DFT results

Task: estimate the PBE0-D3(BJ) on r²SCAN+rVV10 geometries result for one CH4 molecule in OSG (SiCOH) with a Si-CH₂-Si to Si-O-Si ratio of 1:3 (Si₃₂C₁₆O₄₈H₃₂ cell) (site: one cell's bottleneck, ring: 11 Si, 5 C, 6 O, center to nearest atom of undisturbed glass: 1.43 Å, shortest contact: H–H 1.79 Å) (remark: not checked against measurements; the glass is a bond-switching model).
Answer: activation energy for permeation, from the gas phase to the top of the easiest path through the glass 1.29 eV and migration barrier from the lowest-energy site to the highest saddle point on the most favorable path through the glass 1.64 eV